Computed values

| Formula | System | Method | Remark | Contrib. of named motion to band [%] |
|---|---|---|---|---|
| OH-terminated α-cristobalite SiO2(101) with 4.9 single Si-OH groups per nm² | band of the bend of OH bonded to Si (one mode per cell) at the reacting site after the step O-SiMe3* + GaMe3 → O-GaMe2* + SiMe4 (earlier: SiMe3(NMe2) binds at O-H and loses NMe2 as HNMe2), 1.6 nm² supercell | r2SCAN+rVV10 | the product may have lower forms | 72 |